Calculations on CuTaZn2 (P4mm, no. 99) with PBEsol (remark: without LO-TO splitting) yield a highest optical phonon frequency at Γ of 218 cm^-1.
Calculations on Ni3Te2Se4 (C2/m) with SevenNet-l3i5 (machine-learned potential) (remark: without LO-TO splitting) yield a highest optical phonon frequency at Γ of 227 cm^-1.
Calculations on Mo2S3Te (C2/m, no. 12) with rVV10 (remark: without LO-TO splitting) yield a highest optical phonon frequency at Γ of 417 cm^-1.
With PET-MAD-S 1.6 (machine-learned potential), we obtain for CuZn3Ga (Cmcm) (remark: without LO-TO splitting) a highest optical phonon frequency at Γ of 229 cm^-1.
With MEAM (force field), we obtain for Pt2Ti (Immm, no. 71) (remark: without LO-TO splitting) a highest optical phonon frequency at Γ of 283 cm^-1.
Calculations on AuNiPdTi (I-4m2, no. 119) with PBEsol (remark: without LO-TO splitting) yield a highest optical phonon frequency at Γ of 232 cm^-1.
With PBEsol, we obtain for AlCaGaIr (C2/m, no. 12) (remark: without LO-TO splitting) a highest optical phonon frequency at Γ of 325 cm^-1.
Calculations on BBaF5 (Pmn2_1, no. 31) with PET-MAD-S 1.6 (machine-learned potential) (remark: without LO-TO splitting) yield a highest optical phonon frequency at Γ of 1158 cm^-1.
With MACE-MPA-0 (machine-learned potential), we obtain for CuF6NiSr (C2, no. 5) (remark: without LO-TO splitting) a highest optical phonon frequency at Γ of 435 cm^-1.
Calculations on CaCuP2 (Cmcm, no. 63) with MACE-MPA-0 (machine-learned potential) (remark: without LO-TO splitting) yield a highest optical phonon frequency at Γ of 264 cm^-1.
With r2SCAN, we obtain for AlCrFeHf (F-43m, no. 216) (remark: without LO-TO splitting) a highest optical phonon frequency at Γ of 318 cm^-1.
Calculations on Ca9In4 (I4/m) with PET-OMat-S (machine-learned potential) (remark: without LO-TO splitting) yield a highest optical phonon frequency at Γ of 177 cm^-1.
Calculations on CrRh8 (I4/mmm, no. 139) with PET-OMat-S (machine-learned potential) (remark: without LO-TO splitting) yield a highest optical phonon frequency at Γ of 241 cm^-1.
Calculations on Ti2PtAgAl2 (P-6m2) with PBEsol (remark: without LO-TO splitting) yield a highest optical phonon frequency at Γ of 329 cm^-1.
Calculations on ZrTiSn (P-62m) with PET-MAD-S 1.6 (machine-learned potential) (remark: without LO-TO splitting) yield a highest optical phonon frequency at Γ of 273 cm^-1.
Calculations on Ba5Sr4 (I4/mmm, no. 139) with PET-MAD-S 1.6 (machine-learned potential) (remark: without LO-TO splitting) yield a highest optical phonon frequency at Γ of 88 cm^-1.
With PBEsol, we obtain for Ge2HfSc2 (P4/mbm, no. 127) (remark: without LO-TO splitting) a highest optical phonon frequency at Γ of 270 cm^-1.
With PET-OMAD-S (machine-learned potential), we obtain for C2GaGeMo4 (P-6m2, no. 187) (remark: without LO-TO splitting) a highest optical phonon frequency at Γ of 615 cm^-1.
Calculations on Zr4GaSi (P4/mcc) with SevenNet-0 (machine-learned potential) (remark: without LO-TO splitting) yield a highest optical phonon frequency at Γ of 330 cm^-1.
With PBEsol, we obtain for In4AlPSb4 (Imm2) (remark: without LO-TO splitting) a highest optical phonon frequency at Γ of 325 cm^-1.
Calculations on PtZnZr4 (C2/m, no. 12) with PET-OMAD-S (machine-learned potential) (remark: without LO-TO splitting) yield a highest optical phonon frequency at Γ of 221 cm^-1.
Calculations on La4Se5Y (I4/mmm, no. 139) with PET-OMAD-S (machine-learned potential) (remark: without LO-TO splitting) yield a highest optical phonon frequency at Γ of 195 cm^-1.
Calculations on Ca5SrZn4 (P4/mmm, no. 123) with PET-OMat-S (machine-learned potential) (remark: without LO-TO splitting) yield a highest optical phonon frequency at Γ of 167 cm^-1.
With PBEsol, we obtain for AlCo3Sc2 (P6_3/mmc, no. 194) (remark: without LO-TO splitting) a highest optical phonon frequency at Γ of 393 cm^-1.